formula & symmetry & method & result \\
\hline
BaCr2P2 & I4/mmm & r²SCAN & absorption of a small sphere in water (400 to 700 nm) 16 μm²/μm³; absorption of a small sphere in water (700 to 1350 nm) 13 μm²/μm³ \\
La2Mg2Co15 & R-3m & r²SCAN & nearest neighbours (Co–Co) 2.41 Å; nearest neighbours (Mg–Mg) 2.57 Å; nearest neighbours (La–Co) 2.98 Å \\
Sc5Pt4Al & P4/mmm & r²SCAN & wavelength (dip in reflectance) 440 nm; reflectance (dip in reflectance) 27 % \\
C1 Ge2 W2 Y2 & C2/m, #12 & r²SCAN & nearest neighbours (W–C) 2.01 Å; nearest neighbours (W–Ge) 2.58 Å; nearest neighbours (Y–C) 2.62 Å \\
C4H5AgN2 & P21/c & r2SCAN+rVV10 & elastic constant (C44) 29.7 GPa; elastic constant (C55) 8.7 GPa; elastic constant (C66) 11.6 GPa; elastic constant (C15) 0.7 GPa; elastic constant (C25) 4.9 GPa; elastic constant (C35) 0.4 GPa \\
Mn15 Ni1 O32 & R$\bar{3}$m, #166 & r2SCAN+U & other spins edge below the valence band top 0.24 eV; other spins edge above the conduction band bottom 0.19 eV \\
C$_{7}$H$_{7}$BBr$_{2}$O$_{4}$ & P$\bar{1}$, #2 & r2SCAN+rVV10 & mean Bader basin volume (C) 10.2 Å³; mean Bader basin volume (H) 3.6 Å³; mean Bader basin volume (B) 1.8 Å³; mean Bader basin volume (O) 18.5 Å³; mean Bader basin volume (Br) 34.9 Å³ \\
Cs2 Cu2 Se4 U1 & C2/m, #12 & r2SCAN+rVV10 shifted to the HSE06 gap & refractive index at 589 nm (nearly perpendicular to the ab plane) 2.43; refractive index at 589 nm (at 5° from a) 3.02; refractive index at 589 nm (along b) 3.11 \\